{"formula": "Ti3GeO8", "sg": "C222", "xc": "optB88-vdW", "energy of mixing from TiO2 and GeO2 in the I41/amd structure [meV/atom]": 6.547}
{"formula": "TiGeO4", "sg": "I-4m2", "xc": "hybrid DFT (HSE06)", "energy of mixing from TiO2 and GeO2 in the I41/amd structure [meV/atom]": 17.02}